DFT results

trigonal Ni2CuGa3 (space group P-3m1, #164) was studied in DFT-HSE06, where its elastic constant C33 equals 255.0 GPa, its elastic constant C44 equals 39.51 GPa, its Poisson's ratio (Hill average) equals 0.363, its longitudinal speed of sound in a polycrystal equals 4.925 km/s, its transverse speed of sound in a polycrystal equals 2.282 km/s and its elastic Debye temperature equals 330.4 K.

hexagonal ZrTiOSe (space group P-6m2, #187) was studied in DFT-PBEsol, where its elastic constant C33 equals 271.1 GPa, its elastic constant C44 equals 80.57 GPa, its Poisson's ratio (Hill average) equals 0.322, its longitudinal speed of sound in a polycrystal equals 5.941 km/s, its transverse speed of sound in a polycrystal equals 3.043 km/s and its elastic Debye temperature equals 418.7 K.

tetragonal Zr2SiPTe2 (space group P-4m2, #115) was studied in rev-vdW-DF2, where its elastic constant C33 equals 48.23 GPa, its elastic constant C44 equals 21.64 GPa and its Poisson's ratio (Hill average) equals 0.219.

hexagonal CuYGe (space group P6_3mc, #186) was studied in DFT-HSE06, where its elastic constant C33 equals 81.67 GPa, its elastic constant C44 equals 71.89 GPa, its Poisson's ratio (Hill average) equals 0.231, its longitudinal speed of sound in a polycrystal equals 4.963 km/s, its transverse speed of sound in a polycrystal equals 2.936 km/s and its elastic Debye temperature equals 362.5 K.

Within DFT-PBEsol, tetragonal Zr2PdZn3In2 (space group P-4m2, #115) is found to have an elastic constant C33 of 131.8 GPa, an elastic constant C44 of 36.78 GPa, a Poisson's ratio (Hill average) of 0.395, a longitudinal speed of sound in a polycrystal of 4.160 km/s, a transverse speed of sound in a polycrystal of 1.730 km/s and an elastic Debye temperature of 224.4 K.

hexagonal Sc2TiB6 (space group P6/mmm, #191) was studied in DFT-r2SCAN, where its elastic constant C33 equals 409.5 GPa, its elastic constant C44 equals 212.2 GPa, its Poisson's ratio (Hill average) equals 0.113, its longitudinal speed of sound in a polycrystal equals 11.43 km/s, its transverse speed of sound in a polycrystal equals 7.549 km/s and its elastic Debye temperature equals 1160 K.

Within DFT-PBEsol, TiMoGeC3 (space group P3m1) is found to have an elastic constant C33 of 248.0 GPa, an elastic constant C44 of 57.56 GPa, a Poisson's ratio (Hill average) of 0.342, a longitudinal speed of sound in a polycrystal of 7.028 km/s, a transverse speed of sound in a polycrystal of 3.447 km/s and an elastic Debye temperature of 497.1 K.

Within SOGGA, tetragonal ScSbS (space group P4/nmm, #129) is found to have an elastic constant C33 of 121.0 GPa, an elastic constant C44 of 27.33 GPa, a Poisson's ratio (Hill average) of 0.218, a longitudinal speed of sound in a polycrystal of 5.075 km/s, a transverse speed of sound in a polycrystal of 3.047 km/s and an elastic Debye temperature of 361.5 K.

Within DFT-PBEsol, hexagonal Ti3Ir2In3 (space group P-62m, #189) is found to have an elastic constant C33 of 263.9 GPa, an elastic constant C44 of 76.30 GPa, a Poisson's ratio (Hill average) of 0.289, a longitudinal speed of sound in a polycrystal of 4.910 km/s, a transverse speed of sound in a polycrystal of 2.674 km/s and an elastic Debye temperature of 343.4 K.

hexagonal LiLuAg (space group P-62m, #189) was studied in DFT-PBEsol, where its elastic constant C33 equals 70.39 GPa, its elastic constant C44 equals 19.97 GPa, its highest zone-centre vibration of the computed cell equals 383.8 cm⁻¹, its Poisson's ratio (Hill average) equals 0.379, its longitudinal speed of sound in a polycrystal equals 3.105 km/s and its transverse speed of sound in a polycrystal equals 1.369 km/s.

tetragonal Ir2PdGa3 (space group P4/mmm, #123) was studied in DFT-PBEsol, where its elastic constant C33 equals 246.6 GPa, its elastic constant C44 equals 52.93 GPa, its Poisson's ratio (Hill average) equals 0.367, its longitudinal speed of sound in a polycrystal equals 4.575 km/s, its transverse speed of sound in a polycrystal equals 2.099 km/s and its elastic Debye temperature equals 292.2 K.

tetragonal BaIr2Sb2 (space group I4/mmm, #139) was studied in DFT-PBEsol, where its elastic constant C33 equals 80.69 GPa, its elastic constant C44 equals 32.43 GPa, its Poisson's ratio (Hill average) equals 0.291, its longitudinal speed of sound in a polycrystal equals 3.453 km/s, its transverse speed of sound in a polycrystal equals 1.873 km/s and its elastic Debye temperature equals 215.3 K.

tetragonal Ni6GeAs (space group P4/mmm, #123) was studied in DFT-PBEsol, where its elastic constant C33 equals 311.8 GPa, its elastic constant C44 equals 101.0 GPa, its Poisson's ratio (Hill average) equals 0.319, its longitudinal speed of sound in a polycrystal equals 5.945 km/s, its transverse speed of sound in a polycrystal equals 3.067 km/s and its elastic Debye temperature equals 459.7 K.

Within DFT-PBEsol, tetragonal VHfCN (space group I4_1md, #109) is found to have an elastic constant C33 of 507.6 GPa, an elastic constant C44 of 134.1 GPa, a Poisson's ratio (Hill average) of 0.240, a longitudinal speed of sound in a polycrystal of 6.990 km/s, a transverse speed of sound in a polycrystal of 4.086 km/s and an elastic Debye temperature of 619.0 K.

Within DFT-PBEsol, tetragonal VRh4 (space group I4/m, #87) is found to have an elastic constant C33 of 391.9 GPa, an elastic constant C44 of 192.9 GPa, a Poisson's ratio (Hill average) of 0.284, a longitudinal speed of sound in a polycrystal of 6.418 km/s, a transverse speed of sound in a polycrystal of 3.525 km/s and an elastic Debye temperature of 493.3 K.

Within DFT-PBEsol, ZrTi2TaGe2 (space group P4mm) is found to have an elastic constant C33 of 313.6 GPa, an elastic constant C44 of 87.28 GPa, a Drude plasma energy (mean over directions) of 3.622 eV, a Drude plasma energy (in the basal plane) of 4.032 eV, a Drude plasma energy (along c) of 2.615 eV and a resistivity times mean free path, ρλ (mean over directions) of 13.45 10⁻¹⁶ Ω m².

RhPdAs (space group P4/nmm) was studied in HISS, where its elastic constant C33 equals 340.5 GPa, its elastic constant C44 equals 40.07 GPa, its Poisson's ratio (Hill average) equals 0.348, its longitudinal speed of sound in a polycrystal equals 4.973 km/s, its transverse speed of sound in a polycrystal equals 2.398 km/s and its elastic Debye temperature equals 323.9 K.

Within DFT-PBEsol, MgZr2Rh3 (space group P4/mmm) is found to have an elastic constant C33 of 228.3 GPa, an elastic constant C44 of 53.97 GPa, a Drude plasma energy (mean over directions) of 4.093 eV, a Drude plasma energy (in the basal plane) of 4.588 eV, a Drude plasma energy (along c) of 2.853 eV and a resistivity times mean free path, ρλ (mean over directions) of 13.52 10⁻¹⁶ Ω m².

Within DFT-PBEsol, hexagonal MgZnSn (space group P6_3mc, #186) is found to have an elastic constant C33 of 91.03 GPa, an elastic constant C44 of 24.60 GPa, a Drude plasma energy (mean over directions) of 4.895 eV, a Drude plasma energy (in the basal plane) of 5.115 eV, a Drude plasma energy (along c) of 4.423 eV and a resistivity times mean free path, ρλ (mean over directions) of 17.30 10⁻¹⁶ Ω m².

hexagonal HfTaAsP (space group P-6m2, #187) was studied in DFT-PBEsol, where its elastic constant C33 equals 265.0 GPa, its elastic constant C44 equals 143.6 GPa, its Poisson's ratio (Hill average) equals 0.272, its longitudinal speed of sound in a polycrystal equals 5.053 km/s, its transverse speed of sound in a polycrystal equals 2.826 km/s and its elastic Debye temperature equals 361.5 K.

Within DFT-PBEsol, tetragonal Zr4RuCu (space group P4/mmm, #123) is found to have an elastic constant C33 of 177.8 GPa, an elastic constant C44 of 63.90 GPa, a Drude plasma energy (mean over directions) of 4.050 eV, a Drude plasma energy (in the basal plane) of 4.585 eV, a Drude plasma energy (along c) of 2.678 eV and a resistivity times mean free path, ρλ (mean over directions) of 13.50 10⁻¹⁶ Ω m².

trigonal BaSrAg2Sb2 (space group P-3m1, #164) was studied in DFT-r2SCAN, where its elastic constant C33 equals 56.77 GPa, its elastic constant C44 equals 26.04 GPa, its Poisson's ratio (Hill average) equals 0.232, its longitudinal speed of sound in a polycrystal equals 3.680 km/s, its transverse speed of sound in a polycrystal equals 2.174 km/s and its elastic Debye temperature equals 230.4 K.

BaB2HfO6 (space group R-3) was studied in DFT-PBEsol, where its elastic constant C33 equals 87.28 GPa, its elastic constant C44 equals 23.77 GPa, its Poisson's ratio (Hill average) equals 0.319, its longitudinal speed of sound in a polycrystal equals 5.215 km/s, its transverse speed of sound in a polycrystal equals 2.688 km/s and its elastic Debye temperature equals 382.4 K.

tetragonal PtAu2Cu4 (space group I4/mmm, #139) was studied in DFT-PBEsol, where its elastic constant C33 equals 196.8 GPa, its elastic constant C44 equals 85.61 GPa, its Poisson's ratio (Hill average) equals 0.347, its longitudinal speed of sound in a polycrystal equals 4.209 km/s, its transverse speed of sound in a polycrystal equals 2.035 km/s and its elastic Debye temperature equals 276.7 K.

Within DFT-PBEsol, rhombohedral Ca2PtRh3 (space group R-3m, #166) is found to have an elastic constant C33 of 258.3 GPa, an elastic constant C44 of 68.34 GPa, a Drude plasma energy (mean over directions) of 4.549 eV, a Drude plasma energy (in the basal plane) of 4.539 eV, a Drude plasma energy (along c) of 4.568 eV and a resistivity times mean free path, ρλ (mean over directions) of 11.89 10⁻¹⁶ Ω m².

tetragonal SrAg2Al2 (space group I4/mmm, #139) was studied in DFT-PBEsol, where its elastic constant C33 equals 83.16 GPa, its elastic constant C44 equals 15.42 GPa, its Drude plasma energy (mean over directions) equals 5.610 eV, its Drude plasma energy (in the basal plane) equals 5.326 eV, its Drude plasma energy (along c) equals 6.139 eV and its resistivity times mean free path, ρλ (mean over directions) equals 11.96 10⁻¹⁶ Ω m².

Within DFT-PBEsol, YIrP (space group P-62m) is found to have an elastic constant C33 of 289.1 GPa, an elastic constant C44 of 48.94 GPa, a Poisson's ratio (Hill average) of 0.361, a longitudinal speed of sound in a polycrystal of 4.885 km/s, a transverse speed of sound in a polycrystal of 2.276 km/s and an elastic Debye temperature of 299.4 K.

Within DFT-PBEsol, trigonal BaMgAu2Zn2 (space group P-3m1, #164) is found to have an elastic constant C33 of 81.67 GPa, an elastic constant C44 of 15.96 GPa, a Drude plasma energy (mean over directions) of 5.148 eV, a Drude plasma energy (in the basal plane) of 6.003 eV, a resistivity times mean free path, ρλ (mean over directions) of 13.97 10⁻¹⁶ Ω m² and a resistivity times mean free path, ρλ (in the basal plane) of 10.76 10⁻¹⁶ Ω m².

rhombohedral LaBiSc2O6 (space group R3, #146) was studied in CAM-B3LYP+SOC, where its elastic constant C33 equals 143.1 GPa, its elastic constant C44 equals 57.67 GPa, its Poisson's ratio (Hill average) equals 0.261, its longitudinal speed of sound in a polycrystal equals 5.507 km/s, its transverse speed of sound in a polycrystal equals 3.132 km/s and its elastic Debye temperature equals 433.0 K.

tetragonal TiTaGe (space group I4/mmm, #139) was studied in DFT-PBEsol, where its elastic constant C33 equals 327.0 GPa, its elastic constant C44 equals 56.31 GPa and its Poisson's ratio (Hill average) equals 0.385.

Within DFT-PBEsol, tetragonal La5YAu4Li2 (space group I4mm, #107) is found to have an elastic constant C33 of 52.46 GPa, an elastic constant C44 of 18.91 GPa, a Poisson's ratio (Hill average) of 0.339, a longitudinal speed of sound in a polycrystal of 2.854 km/s, a transverse speed of sound in a polycrystal of 1.409 km/s and an elastic Debye temperature of 158.8 K.

Within DFT-HSE06, trigonal ordered Hf0.75Ti0.25P (space group P3m1, #156) is found to have an elastic constant C33 of 282.4 GPa, an elastic constant C44 of 144.3 GPa, a Poisson's ratio (Hill average) of 0.245, a longitudinal speed of sound in a polycrystal of 5.722 km/s, a transverse speed of sound in a polycrystal of 3.327 km/s and an elastic Debye temperature of 425.6 K.